Computed values

Calculations on an O vacancy with added NH near the interface of amorphous SiO2 on amorphous InGaZnO4 (model 2) (1.3 Å into the amorphous InGaZnO4 from interface 2) with HISS (remark: one site in one model; a metastable level in HSE06; the glass itself may hold the carrier; the passivant doesn't stay bonded at the defect; the defect moves or rebonds away from this site; includes a wider rearrangement of the stack; an unsure charge correction; the same calculation in HSE06 missed its lab check) yield a (+5/+4) charge transition level above the a-InGaZnO4 VBM of 3.52 eV.